Simulation summary

1. Nb₂MgO₆ [P3]: r²SCAN+U density 5.03 g/cm³ [experimental value: Nb2MgO6 (magnocolumbite, Pbcn): density = 4.99 g/cm³]